Crystal, Case, Theory, Remark, Result
unsupported (011) nanosheet comprising 8 cationic layers of orthorhombic Pca21-HfO2, "polar c axis, 3 O adsorbed as peroxide per 37 Å² cell on each surface", r2SCAN+rVV10, not checked against measurements; includes the effect of the field from its faces' net charge; the bare film is only metastable, "E_ads per O bound as peroxide (vs. bare film + O2, negative if favorable) 0.375 eV"
freestanding (001)-oriented antipolar Pbca Hf0.5Zr0.5O2 thin film with a thickness of 6 cation layers, "indexed using lattice parameters 10.0, 5.2 and 5.1 Å, alternating planes of hafnium and zirconium, uptake of 5 H2O per 53 Å² cell on each face", r2SCAN+rVV10, this method missed its lab check; the bare film is only metastable, ΔE per adsorbed H2O with respect to the clean film (negative when adsorption is favored) -1.645 eV
a free-standing (101) film of 8 cation layers cut from polar orthorhombic (Pca21) ZrO2, "polar axis c, with 1 HF taken up on each face per 37 Å² cell", LDA on r2SCAN+rVV10 geometries, not checked against measurements; includes the effect of the field from its faces' net charge; the bare film is only metastable; it may have no barrier to the lower form; only metastable, ΔE per adsorbed HF with respect to the clean film (negative when adsorption is favored) -2.884 eV